Simulation summary

Calculations on Ce-doped m-Hf0.25Zr0.75O2 (P21/c), 6.25 cat% Ce (zero pressure, one Zr23Hf7Ce2O64 SQS) with r2SCAN yield a ⟨ε^S⟩, static relative permittivity of 20.4, a lowest principal low-frequency permittivity at constant strain, electronic plus ionic of 17.0, an intermediate principal static dielectric constant (strain-clamped) of 21.2 and a highest principal component of the static clamped-strain permittivity of 23.0. Calculations on layer of N adatoms on the Si-terminated (111) surface of CoSi2 (1.12 nm² surface supercell) with rev-vdW-DF2 (remark: the surface itself rearranges; at best metastable in rev-vdW-DF2; may be far too high, as forms that rebuild the surface were set aside) yield a work function Φ at 11.7 nm⁻² of 5.16 eV, a layer-averaged Bader charge of the adsorbates at a surface density of 11.7 nm⁻² of -2.02 e, a work function Φ at 14.3 nm⁻² of 4.89 eV and a layer-averaged Bader charge of the adsorbates at a surface density of 14.3 nm⁻² of -2.01 e. Calculations on the reaction [C2H3O2]* + Zr(NMe2)4 → NMe2* + [C2H3O2]Zr(NMe2)3* (Zr(NMe2)4 = tetrakis(dimethylamido)zirconium) at a full inhibitor layer of acetic acid (bound by AcOH + OH* → C2H3O2* + H2O; 4.5 per nm²), less one molecule per cell, on hydroxylated m-ZrO2(-111) with 4.5 bridging OH/nm² (at a gas pressure of 10 Pa, in a 1.33 nm² simulation cell) with transition-state theory on ωB97M-V//r²SCAN+rVV10 (remark: not checked against measurements; from a constrained structure, not a true saddle; in the adsorbed product the ligand only bridges to the surface; the constraint may raise the top; the product can fall back, so it assumes a further step that takes 1 s; with estimated vibrations) yield a log10 of the net rate per site in s⁻¹ at 150 °C, for this reaction in the absence of competing ones of -11.1, a log10 of the net rate per site in s⁻¹ at 250 °C, for this reaction in the absence of competing ones of -13.1 and a log10 of the net rate per site in s⁻¹ at 350 °C, for this reaction in the absence of competing ones of -14.4. Calculations on orthorhombic Sn4La3 (Cmcm) (r2SCAN-relaxed structure, a < b < c) with r²SCAN + Boltzmann transport with a constant mean free path (remark: this method missed its lab check) yield an ordinary RH (B ∥ a, B → 0, 295 K) of 3.19 ×10⁻¹⁰ m³/C, an initial slope dρ_H/dB of the ordinary Hall resistivity for B ∥ b at 295 K (negative if electron-like) of 15.0 ×10⁻¹⁰ m³/C, a 295 K low-field ordinary Hall coefficient (B along c, electrons negative, holes positive) of 11.5 ×10⁻¹⁰ m³/C and an ordinary Hall effect (OHE) coefficient averaged over orientations at 295 K (weak field, negative for electrons) of 9.90 ×10⁻¹⁰ m³/C. With HSE06 on r²SCAN geometries, we obtain for a Zn atom (bonded to 3 O; 3.08 Å from the defect) at an O vacancy (charge +2; the missing O was bonded to 3 In; nearest metals In at 2.4 Å, In at 2.6 Å, In at 2.9 Å, Zn at 3.1 Å and In at 4.0 Å) in low-density amorphous InGaZnO4 (4.75 g/cm³) (remark: such values missed their lab check; a learned potential made the glass) a C_Q (e²qQ/h) of ⁶⁷Zn of 53.0 MHz. Calculations on the aqueous species Ca(H2O)9²⁺ (tricapped trigonal prismatic, singlet) with B3LYP-D4/C-PCM with no outer waters yield a shortest Ca–OH2 bond length of 2.472 angstrom and a length of the longest calcium–water bond of 2.677 angstrom. Calculations on the MoOBr⁻ + O dissociation channel of electron attachment to an isolated MoO2Br molecule with B2GP-PLYP-D3(BJ)//ωB97X-D3(BJ) (remark: not checked against measurements; a ground state's spin is unsure) yield a 0 K thermochemical threshold energy of 5.01 eV. With HSE06, we obtain for Zr_{Ga} in beta-Ga2O3 (at the 4i position with 6 O nearest neighbours at 2.00 Å on average) (remark: this method missed its lab check) a q_max (stable charge states) of 1 e and a lowest stable charge state of 0.00 e. With HSE06, we obtain for Pd on Hf's site in monoclinic HfO2 (P21/c) (in its lowest form at each charge) (remark: the supercell may bias an open shell's anisotropy; not checked against measurements) a defect level E(0/-1) − Ev, hydrostatic strain with ΔV/V₀ = -1.5% of 2.410 eV, a defect level E(0/-1) − Ev, hydrostatic strain with ΔV/V₀ = +1.5% of 2.229 eV, a Fermi level above EV at which the stable charge state changes between 0 and -1, with -2% biaxial strain in the (001) plane of 2.637 eV, a Fermi level above EV at which the stable charge state changes between 0 and -1, with +2% biaxial strain in the (001) plane of 2.034 eV, a defect level E(0/-1) − Ev, uniaxially stressed along [100] to -1% strain of 2.379 eV and a defect level E(0/-1) − Ev, uniaxially stressed along [100] to +1% strain of 2.245 eV. Calculations on the reaction HfCl4 → HfCl3* + Cl* at a full inhibitor layer of aniline (bound by aniline → C6H6N* + H*; 2.7 per nm²), less one molecule per cell, on bare NiSi(010) slab cut from the Pnma cell with b as its shortest edge (1.13 nm² surface unit cell) with r²SCAN+rVV10 (remark: other bonds change too; the slab has a lower form) yield a Bader partial charge on the reacting Hf atom in the transition-state structure of 2.15 e and a Bader partial charge on the reacting Cl atom in the transition-state structure of -0.79 e. With PBEsol, we obtain for ZrO2 (polar orthorhombic, No. 29) doped with Y and Nb on 6.25% and 6.25% of the cation sites respectively ((001) epitaxial film, biaxial strain of -2%, alloy modelled by one Zr28Y2Nb2O64 SQS, spatially uniform switching by oxygen transit through the metal planes, via Pbcm) (remark: not checked against measurements) an activation barrier for ferroelectric switching of 115.5 meV per formula unit, an energy difference between the reversed and initial states at fixed dopant positions of 0.2 meV per formula unit and a half the switched polarization along c of 64.9 μC/cm2. Calculations on SiHC(CH3)(NCH3)2 adsorbed on Co(0001) with optB88-vdW//rev-vdW-DF2 (remark: the same calculation in rev-vdW-DF2 missed its lab check; some starts fell apart, so it may be short-lived) yield a ΔE_form (ref. CH4(g), NH3(g), SiH4(g), H2(g)) of 3.84 eV.